[r2SCAN] ReNiSn [P-43m]: density of states within about 0.4 eV of the Fermi energy = 0.787 states/eV per atom, spin polarization around the Fermi energy = 4.51 %, largest local magnetic moment (spin contribution) = 1.070 Bohr magnetons, energy relative to the F-43m ordering = 22.72 meV/atom
[mBEEF] C18H12N2Se2 [P-1], at 6 gigapascals: density of states within about 0.4 eV of the Fermi energy = 0.053 states/eV per atom
[PBEsol] Ca2ScFe3O8 [Cm]: density of states within about 0.4 eV of the Fermi energy = 0.533 states/eV per atom, spin polarization around the Fermi energy = -49.38 %, largest local magnetic moment (spin contribution) = 3.474 Bohr magnetons
[PBEsol] SrCaNb2O6 [Pmn21], +2.25% uniaxial strain along [010], other dimensions held: density of states within about 0.4 eV of the Fermi energy = 0.304 states/eV per atom, E(ε) − E(0) = 4.694 meV/atom, σ (uniaxial, tension positive) = 5.572 GPa
[HSE06] Mn2PtAl3 [Pmmm], spiral magnetic structure, 90° turn angle: density of states within about 0.4 eV of the Fermi energy = 0.301 states/eV per atom, largest local magnetic moment (spin contribution) = 3.319 Bohr magnetons
[r2SCAN] MgHg2Hf3Ti3Ag3 [Cmm2], +1% uniaxial strain parallel to [010]: density of states within about 0.4 eV of the Fermi energy = 0.559 states/eV per atom, E(ε) − E(0) = 0.314 meV/atom, σ (uniaxial, tension positive) = 0.693 GPa
[GAM] Mo4VSTe9 [Cm]: density of states within about 0.4 eV of the Fermi energy = 0.442 states/eV per atom
[HSE06] MoMnAs [P-43m], -0.75% uniaxial strain parallel to [110]: density of states within about 0.4 eV of the Fermi energy = 0.190 states/eV per atom, E(ε) − E(0) = 0.522 meV/atom, σ (uniaxial, tension positive) = -1.553 GPa
[r2SCAN] PrAg7O12 [Im-3]: density of states within about 0.4 eV of the Fermi energy = 0.311 states/eV per atom
[HSE06] Sr4Mg4SnSb3 [Pm]: density of states within about 0.4 eV of the Fermi energy = 0.354 states/eV per atom
[LDA] Mg2Ge3ZnS6 [P2/m], at 3 gigapascals: density of states within about 0.4 eV of the Fermi energy = 0.061 states/eV per atom
[mTASK] FeNi2Ga [Fm-3m], spins up-up-down-down: density of states within about 0.4 eV of the Fermi energy = 0.697 states/eV per atom, largest local magnetic moment (spin contribution) = 3.382 Bohr magnetons
[r2SCAN] Sc2Ti6AsP3 [Amm2]: density of states within about 0.4 eV of the Fermi energy = 0.747 states/eV per atom
[vdW-DF3-opt1] Hf7W6O30 [P3]: density of states within about 0.4 eV of the Fermi energy = 0.203 states/eV per atom
[HSE06] Si3GeSn2 [P3m1]: density of states within about 0.4 eV of the Fermi energy = 0.109 states/eV per atom
[optB88-vdW] Cu10AlIn [P-62m], ε_biax = +2% in the (0001) plane: density of states within about 0.4 eV of the Fermi energy = 0.289 states/eV per atom
[HISS] FeMnCo2Pt8 [P-31m], constrained to the FeMnCo2Ni8 lattice: density of states within about 0.4 eV of the Fermi energy = 0.345 states/eV per atom, spin polarization around the Fermi energy = -17.00 %, largest local magnetic moment (spin contribution) = 3.788 Bohr magnetons
[N12] VMoF6 [P4/mmm], P4/mmm-type order, 67% pairs of dissimilar atoms: density of states within about 0.4 eV of the Fermi energy = 0.902 states/eV per atom, spin polarization around the Fermi energy = 23.90 %, largest local magnetic moment (spin contribution) = 2.048 Bohr magnetons
[vdW-DF2] MgZrNi2 [P4/mmm], P4/mmm-type order, 67% pairs of dissimilar atoms: density of states within about 0.4 eV of the Fermi energy = 0.741 states/eV per atom
[PBEsol] Ba2CuFeO3S [P4/nmm], ε_biax = -3.6% in the (100) plane: density of states within about 0.4 eV of the Fermi energy = 0.338 states/eV per atom, spin polarization around the Fermi energy = -60.88 %, largest local magnetic moment (spin contribution) = 3.519 Bohr magnetons, E(ε) − E(0) = 21.04 meV/atom, mean biaxial stress (tension positive) = -6.131 GPa
[r²SCAN+D3(BJ)] ScMo2AlIn3 [Fmm2]: density of states within about 0.4 eV of the Fermi energy = 0.523 states/eV per atom
[PBEsol] Au9InSn2 [P-6m2]: density of states within about 0.4 eV of the Fermi energy = 0.323 states/eV per atom
[HSE06] WTiSn2Se8 [C2/m]: density of states within about 0.4 eV of the Fermi energy = 0.343 states/eV per atom
[r2SCAN] MnFe6Ge6 [Immm]: density of states within about 0.4 eV of the Fermi energy = 0.439 states/eV per atom, spin polarization around the Fermi energy = -25.75 %, largest local magnetic moment (spin contribution) = 3.942 Bohr magnetons